Calculated properties

DFT-r2SCAN predicts that SrCo2Ga2B (No. 123) has a colour parameter L* of 69, a CIELAB red-green coordinate a* of -2, a yellowness (b*) of -1 and a CIELAB chroma C* of 2.
DFT-r2SCAN predicts that Ni2N (No. 123) has a colour parameter L* of 78, a CIELAB red-green coordinate a* of -9, a yellowness (b*) of 9 and a CIELAB chroma C* of 12.
DFT-r2SCAN predicts that Ti3Cu4In (No. 123) has a colour parameter L* of 74, a CIELAB red-green coordinate a* of 2, a yellowness (b*) of 7 and a CIELAB chroma C* of 8.
DFT-r2SCAN predicts that VIr7 (No. 225) has a colour parameter L* of 87, a CIELAB red-green coordinate a* of 0.00, a yellowness (b*) of 0.00 and a CIELAB chroma C* of 1.